Computed values

## CdInPSe in R3m
PBEsol results
bulk modulus K: 59 GPa

## Cs2TeI4 in No. 139
SCAN+rVV10 results
m_h* (harmonic average over directions): 3.654 m_e

## SrCuTeF in P4/nmm, -2.4% uniaxial strain along [100]
HSE06 results
calculated minimum vertical band gap: 2.486 eV

## intermetallic HfZr2 in No. 191, ε_biax = -1.5% in the (0001) plane
TM results
DOS within ~0.2 eV of E_F: 0.706 states/eV per atom
Fermi-surface average of v_F: 3.971 10⁵ m/s
energy difference ΔE with respect to the unstrained lattice: 8.220 meV per atom
mean in-plane stress σ_∥ (positive = tensile): -3.944 GPa

## Na6OTe2 in No. 225
r2SCAN results
CBM effective mass: 0.21 m_e

## intermetallic Ti3Ru in No. 71
HLE17 results
DOS within ~0.2 eV of E_F: 1.265 states/eV per atom
Fermi-surface average of v_F: 2.533 10⁵ m/s

## Cd2Zn5Se7 (cadmium zinc selenide) in No. 160
HSE12s results
calculated minimum vertical band gap: 1.949 eV

## Rb3SbF6 in No. 146
r2SCAN results
total (electronic + ionic) dielectric constant: 8

## AlGa3O4F4 in No. 156
rVV10 results
ρ_calc: 4.413 g/cm^3
mean NN distance: 1.877 Å
lattice parameter along the a axis: 6.479 Å
unit cell dimension c: 3.893 Å
mean bond length between the O site and its 3 nearest neighbours: 1.871 Å

## Cs3RbAuI2Cl in No. 6
r2SCAN results
shortest I–neighbor distance in the first coordination shell: 3.678 Å
largest I–ligand distance in the first coordination shell: 3.898 Å

## ScAl4N5 (scandium aluminum nitride) in No. 119, under uniaxial strain of -2.25% in the [100] direction
r2SCAN results
energy difference ΔE with respect to the unstrained lattice: 5.575 meV per atom
σ (uniaxial, tension positive): -7.029 GPa

## Tl2SnTe in I-42d
r2SCAN results
lattice parameter along the a axis: 6.745 Å
unit cell dimension c: 13.82 Å
ρ_calc: 6.922 g/cm^3
mean NN distance: 2.903 Å